1. ordered CaAuAs<sub>0.5</sub>P<sub>0.5</sub> in P3m1, +3.6% shear strain between [0001] and [11-20]: PET-MAD-S 1.6 (machine-learned potential) (remark: doubtful) lowest optical phonon at the zone centre (negative if imaginary) 37.77 cm⁻¹
2. MgScCoNi<sub>3</sub> in R3m: GGA-PBEsol energy of formation -0.3 eV/atom
3. ordered In<sub>0.75</sub>Al<sub>0.25</sub>P<sub>0.25</sub>Sb<sub>0.75</sub> in R3m, on the lattice of Ga3AlPSb3: MACE-MPA-0 (machine-learned potential) lowest optical phonon at the zone centre (negative if imaginary) 11.73 cm⁻¹
4. Sb<sub>3</sub>AlNAs<sub>3</sub> in Cm, on the lattice of In3AlNAs3: MACE-MPA-0 (machine-learned potential) lowest optical phonon at the zone centre (negative if imaginary) -26.27 cm⁻¹
5. BaAuZn<sub>2</sub>Ga in Imm2: HSE density of states within about 0.2 eV of the Fermi level 0.405 states/eV per atom
6. SrMgAu<sub>2</sub>Sn<sub>2</sub> in P-3m1: GGA-PBEsol bulk modulus 63 GPa
7. FrRb<sub>2</sub>Ag<sub>3</sub>P<sub>2</sub> in R-3m: GGA-PBEsol lowest optical phonon at the zone centre (negative if imaginary) 42.25 cm⁻¹
8. YZrSn<sub>4</sub> in F-43m: SOGGA11 calculated band gap 0.0 eV